transition-state theory on rev-vdW-DF2//r2SCAN+rVV10 (no better than guessing on published processes) predicts that the initial uptake of tetrakis(dimethylamido)hafnium after the inhibitor butylphosphonic acid (100 Pa; a layer with a one-molecule gap in each cell wherever it stays) on pristine Ru(0001) compared to a-HfO$_{2}$ with a surface OH density of 6.7 per nm² (p$_{precursor}$ = 10 Pa) (remark: this method missed its lab check on sticking probabilities; first steps on ideal surfaces, not a film's selectivity; one patch of a glass that a learned potential made; the limits are for a further step that takes 1 s or no time; this approach missed its lab check on selectivity; uptake on HfO2 may be too high; uptake on Ru(0001) may be too low) has a minimum log10 ratio of the uptake rate on Ru(0001) to that on HfO$_{2}$ at 150 °C of -58.4, a minimum log10 ratio of the uptake rate on Ru(0001) to that on HfO$_{2}$ at 250 °C of -49.2, a log10(uptake rate on Ru(0001) / uptake rate on HfO$_{2}$) at 150 °C, upper limit of -13.1 and a log10(uptake rate on Ru(0001) / uptake rate on HfO$_{2}$) at 250 °C, upper limit of -10.6.